DFT results

compound & system & method & remark & Si 2p3/2 binding energy (referenced to the vacuum level of the adsorbate-free surface, calibrated to one measured line) [eV] & Si 2p3/2 chemical shift referenced to the substrate's own Si 2p3/2 line [eV] \\
\hline
α-cristobalite SiO2(101) with 4.9 single silanols per nm² & Si atom (in a molecule with no bond to the surface; bonded to 3 H and N) of intact adsorbed SiH3(NMe2), coverage 0.61 per nm² & HSE06 ΔSCF on r2SCAN+rVV10 geometries & its lab check passed, but had no case like this & 106.86 & -1.83 \\